DFT results

At the DFT-HSE06 level, Ti₂W₂CN (No. 119) (remark: doubtful: it includes the strain energy of another functional's geometry) shows an energy of formation of -0.6 eV/atom.